{"formula": "Ag2ScAlO4", "sg": "P2/m", "case": "1 + 1 superlattice", "xc": "hybrid DFT (HSE06)", "average distance from Al to its 6 nearest neighbors [angstrom]": 1.952, "average distance from Sc to its 6 nearest neighbors [angstrom]": 2.092}